Calculated properties

| Compound | Space group | System | Functional | Mean outward shift of the defect site's first shell of neighbours [Å] | Largest shift of a host atom [Å] |
|---|---|---|---|---|---|
| NaLiNb<sub>2</sub>O<sub>6</sub> | R3 | neutral niobium vacancy (V<sub>Nb</sub>) (site 2 of 2), calculated in a cell of 40 atoms | DFT (PBEsol) | -0.220 | 0.848 |